{"formula": "tetragonal TlInSe2", "sg": "I4/mcm", "xc": "r2SCAN", "shear modulus [GPa]": 14, "Young's modulus [GPa]": 36}